{"compound": "cubic ErNi4Ag", "space_group": "No. 216", "method": "r²SCAN", "atomic volume [Å3/atom]": 13.7}